At the r2SCAN with spin–orbit coupling + Boltzmann transport with a constant mean free path level, tetragonal Bi$_2$PdO$_4$ [#108] (cell and coordinates from the r²SCAN meta-GGA) (remark: not checked against measurements; it has a gap, or nearly one, in some functional, so may be no metal) shows a transverse ordinary magnetoresistance Δρ/ρ$_0$ (three-axis mean, B × mean free path = 100 T·nm) of 1.1 %, a transverse ordinary magnetoresistance Δρ/ρ$_0$ (three-axis mean, B × mean free path = 1000 T·nm) of 50 %, a three-axis-averaged longitudinal orbital magnetoresistance at Bλ = 100 T·nm of 0.32 % and a three-axis-averaged longitudinal orbital magnetoresistance at Bλ = 1000 T·nm of 5.0 %.
At the r2SCAN + Boltzmann transport with a constant mean free path level, D022 Al$_3$Ti (cell and coordinates from the r²SCAN meta-GGA) (remark: not checked against measurements) shows a transverse ordinary magnetoresistance Δρ/ρ$_0$ (three-axis mean, B × mean free path = 100 T·nm) of 0.54 %, a transverse ordinary magnetoresistance Δρ/ρ$_0$ (three-axis mean, B × mean free path = 1000 T·nm) of 22 %, a three-axis-averaged longitudinal orbital magnetoresistance at Bλ = 100 T·nm of 0.23 % and a three-axis-averaged longitudinal orbital magnetoresistance at Bλ = 1000 T·nm of 8.4 %.
At the LAK + Boltzmann transport with a constant mean free path level, Li2Sb [P-62c] (r2SCAN structure) (remark: not checked against measurements) shows a transverse ordinary magnetoresistance Δρ/ρ$_0$ (three-axis mean, B × mean free path = 100 T·nm) of 0.70 %, a transverse ordinary magnetoresistance Δρ/ρ$_0$ (three-axis mean, B × mean free path = 1000 T·nm) of 33 %, a three-axis-averaged longitudinal orbital magnetoresistance at Bλ = 100 T·nm of 0.48 % and a three-axis-averaged longitudinal orbital magnetoresistance at Bλ = 1000 T·nm of 20 %.
At the PBEsol + Boltzmann transport with a constant mean free path level, orthorhombic Rb$_5$Cd$_2$Tl$_{11}$ [#38] (geometry optimized at the r²SCAN level, axis convention a < c < b) (remark: not checked against measurements) shows a transverse ordinary magnetoresistance Δρ/ρ$_0$ (three-axis mean, B × mean free path = 100 T·nm) of 6.7 %, a transverse ordinary magnetoresistance Δρ/ρ$_0$ (three-axis mean, B × mean free path = 1000 T·nm) of 150 %, a three-axis-averaged longitudinal orbital magnetoresistance at Bλ = 100 T·nm of 3.6 % and a three-axis-averaged longitudinal orbital magnetoresistance at Bλ = 1000 T·nm of 31 %.
According to PBEsol + Boltzmann transport with a constant mean free path, B2 PdAl [#221] (cell and coordinates from the r²SCAN meta-GGA) (remark: not checked against measurements) has a transverse ordinary magnetoresistance Δρ/ρ$_0$ (three-axis mean, B × mean free path = 100 T·nm) of 0.65 %, a transverse ordinary magnetoresistance Δρ/ρ$_0$ (three-axis mean, B × mean free path = 1000 T·nm) of 14 %, a three-axis-averaged longitudinal orbital magnetoresistance at Bλ = 100 T·nm of 0.13 % and a three-axis-averaged longitudinal orbital magnetoresistance at Bλ = 1000 T·nm of 5.3 %.
According to r2SCAN + Boltzmann transport with a constant mean free path, TiP-type HfP (cell and coordinates from the r²SCAN meta-GGA) (remark: not checked against measurements) has a transverse ordinary magnetoresistance Δρ/ρ$_0$ (three-axis mean, B × mean free path = 100 T·nm) of 4.1 %, a transverse ordinary magnetoresistance Δρ/ρ$_0$ (three-axis mean, B × mean free path = 1000 T·nm) of 100 %, a three-axis-averaged longitudinal orbital magnetoresistance at Bλ = 100 T·nm of 2.3 % and a three-axis-averaged longitudinal orbital magnetoresistance at Bλ = 1000 T·nm of 37 %.
According to HSE06 + Boltzmann transport with a constant mean free path, YAuSi [P63/mmc] (r2SCAN structure) (remark: not checked against measurements) has a transverse ordinary magnetoresistance Δρ/ρ$_0$ (three-axis mean, B × mean free path = 100 T·nm) of 1.2 %, a transverse ordinary magnetoresistance Δρ/ρ$_0$ (three-axis mean, B × mean free path = 1000 T·nm) of 43 %, a three-axis-averaged longitudinal orbital magnetoresistance at Bλ = 100 T·nm of 0.35 % and a three-axis-averaged longitudinal orbital magnetoresistance at Bλ = 1000 T·nm of 8.1 %.
According to r2SCAN with spin–orbit coupling + Boltzmann transport with a constant mean free path, hexagonal YRh$_3$ [#194] (cell and coordinates from the r²SCAN meta-GGA) (remark: not checked against measurements) has a transverse ordinary magnetoresistance Δρ/ρ$_0$ (three-axis mean, B × mean free path = 100 T·nm) of 4.8 %, a transverse ordinary magnetoresistance Δρ/ρ$_0$ (three-axis mean, B × mean free path = 1000 T·nm) of 94 %, a three-axis-averaged longitudinal orbital magnetoresistance at Bλ = 100 T·nm of 1.1 % and a three-axis-averaged longitudinal orbital magnetoresistance at Bλ = 1000 T·nm of 13 %.